magnesium carbonate (P321, #150) was studied in GW (G0W0@r2SCAN), where its computed minimum direct band gap equals 8.617 eV. Within DFT-PBEsol, CuRu2NbHf2 (P4mm, #99) is found to have an incompressibility of 199 GPa. Within DFT-PBEsol, CuPdZrMg (F-43m, #216) is found to have a formation enthalpy of -0.42 eV per atom. Within r2SCAN+SOC, Ga3SeS (P2/m, #10) is found to have a formation enthalpy of -0.34 eV per atom.